First-principles data

| formula | case | theory | remark | smallest-magnitude principal value of the ¹¹⁹Sn hyperfine tensor [MHz] | intermediate-magnitude principal value of the ¹¹⁹Sn hyperfine tensor [MHz] | tin-119 hyperfine tensor eigenvalue with the largest absolute value [MHz] |
|---|---|---|---|---|---|---|
| tetragonal rutile tin dioxide | V(Sn), charge -1, spin 1/2, about C1 symmetry, nucleus: Sn with 6 O at 1.92 to 2.25 Å, 3.0 Å from the atom with the most spin | HSE06 hybrid DFT | the state is in doubt; the isotropic part lacks core polarization | 55.8 | 56.7 | 62.8 |